| Crystal | Space group | Case | Theory | Remark | Electronic density of states near the Fermi level (within about 0.4 eV) [states/eV per atom] |
|---|---|---|---|---|---|
| η-carbide-type Ti3Cu3O | - | - | r²SCAN+rVV10 | - | 0.856 |
| AgCu3Au4Sn4 | C2/m | - | r2SCAN | - | 0.292 |
| Zr3Ti3V4Si6 | Amm2, no. 38 | neutral point defect Vac_Si (next to 2 Si, 2 Ti, 4 V and 3 Zr), 32-atom host supercell | OFR2 | doubtful: the average over energy may be far from the value at the Fermi level itself, and can even change the other way | 0.720 |
| Ti2Pt9Ge | P4/mmm, no. 123 | neutral point defect V_Ti, 24-atom host supercell | r2SCAN | - | 0.527 |